Calculated properties

| compound | space group | system | functional | remark | result |
|---|---|---|---|---|---|
| La3NiSn | P63/mmc, no. 194 | - | r²SCAN+rVV10 | - | formation enthalpy -0.50 eV atom⁻¹ |
| In6BiSb2Se3 | C2/m, no. 12 | - | BLYP | - | near-Fermi-level density of states (DOS, window half-width ≈ 0.4 eV) 0.341 states/eV per atom |
| Ta4GaC3 | P63/mmc, no. 194 | point defect N_C (site 1 of 2), 16.7% N doping | DFT-HSE06 | - | near-Fermi-level density of states (DOS, window half-width ≈ 0.4 eV) 0.262 states/eV per atom |
| TaSn3S6Se2 | - | point defect V_S (q = 0) (site 6 of 6) in a sheet, 36-atom host supercell | EV93 | doubtful | electron work function 4.71 eV |
| Hf3GaC2 | P63/mmc, no. 194 | point defect N_i (q = 0), 36-atom host supercell | DFT-r2SCAN | - | near-Fermi-level density of states (DOS, window half-width ≈ 0.4 eV) 0.236 states/eV per atom |
| La3Ag4Sn2Ge2 (110) | C2/m, no. 12 | thickness t = 19.4 Å | DFT-PBEsol | - | surface energy 1.15 J/m^2 |
| RbSmSe2 (11-20) | R-3m, no. 166 | thickness t = 4.3 Å | r²SCAN+SOC | - | electron affinity 4.43 eV |
| Rb5NaO2Te | P4/mmm | Cl substituting for Te, 1 in 4 | DFT-PBEsol | doubtful: the moment doesn't fit the electron count, so bands are partly filled on this k-mesh | calculated widest band gap in the vicinity of the Fermi level 0.303 eV; calculated highest occupied to lowest unoccupied eigenvalue gap 0.000 eV |
| SrThBr6 | Pmma, no. 51 | two-dimensional crystal, number of layers: 2 | r²SCAN+D3(BJ) | - | IP 6.97 eV |
| KLaTi2O6 | P4/mmm, no. 123 | point defect N_O (site 3 of 3), 8.33% N doping | DFT-PBEsol | - | cell parameter a 3.890 angstrom; cell parameter along the c axis 7.877 angstrom; average of the 2 shortest interatomic distances from the doping site 1.940 angstrom; volume change per atom 1.093 % |
| SrCuGe | P-6m2, no. 187 | point defect He_i (q = 0), 24-atom cell, chemical potentials of the pure elements | DFT-r2SCAN | - | formation energy 0.89 eV |
| cadmium cyanamide | R-3m, no. 166 | point defect Fe_Cd, substitution level 1/13 | DFT (LDA) | - | calculated widest band gap in the vicinity of the Fermi level 0.921 eV; calculated highest occupied to lowest unoccupied eigenvalue gap 0.000 eV |
| Ti5Cu3Al2 | P3m1, no. 156 | point defect Al_Ti (q = 0) (site 2 of 5), 40-atom host supercell | r²SCAN+D3(BJ) | - | near-Fermi-level density of states (DOS, window half-width ≈ 0.4 eV) 0.730 states/eV per atom |
| BaAl2Si2 (101) | I4/mmm, no. 139 | thickness t = 4.0 Å | DFT-PBEsol | - | surface energy 1.01 J/m^2 |
| TaPd2Zn | P4/mmm, no. 123 | - | DFT-PBEsol | - | K0 195 GPa |
| Ba2WInO6 | Fm-3m | Cs substituting for Ba, 1 in 8 | BLYP | - | near-Fermi-level density of states (DOS, window half-width ≈ 0.4 eV) 0.548 states/eV per atom |
| nickel metavanadate | Amm2, no. 38 | point defect N_O (2-fold site), 4.17% N doping | r²SCAN+rVV10 | - | total magnetic moment per cell 9 μ_B; largest local magnetic moment (spin contribution) 1.726 μ_B |
| V2Pt3Se5Te5 | P1, no. 1 | point defect Te_i (q = 0), 30-atom cell, chemical potentials of the pure elements | r²SCAN+D3(BJ) | - | formation energy 2.91 eV |
| InAl2GaP3As | Pm | - | DFT-r2SCAN | - | hole effective mass mh* harmonically averaged over directions 0.331 m_0; modulus of rigidity (Hill average) 45.19 GPa; polycrystalline Young's modulus (Hill) 114.1 GPa; energy relative to the composition-weighted average of InGa3P3As and InAl3P3As in their Pm forms -2.067 meV atom⁻¹; Poisson's ratio (Voigt–Reuss–Hill average) 0.263; empirical Vickers hardness estimate 6.824 GPa |
| CaLa2CBi | P4/mmm, no. 123 | - | DFT-HSE06 | - | elastic modulus C33 111.9 GPa; elastic modulus C44 42.38 GPa; Poisson's ratio (Voigt–Reuss–Hill average) 0.211 |
| W3MoSe7Te | Pm, no. 6 | point defect S_Se (site 5 of 7), substitution level 1/28 | rVV10 | - | ΔE_sub -0.61 eV |
| PdPbF6 | R-3m | neutral H interstitial, 32-atom cell | HISS | - | calculated widest band gap in the vicinity of the Fermi level 3.346 eV; calculated highest occupied to lowest unoccupied eigenvalue gap 3.346 eV; total magnetic moment per cell 1 μ_B; largest local magnetic moment (spin contribution) 0.682 μ_B |
| Ca2MgPt2 | Immm | (100) surface, 6.4 Å film | DFT-HSE06 | - | near-Fermi-level density of states (DOS, window half-width ≈ 0.2 eV) 0.358 states/eV per atom |
| Ta4RhCo (101) | P4/mcc, no. 124 | thickness t = 7.8 Å | DFT-PBEsol | - | electron work function 4.40 eV |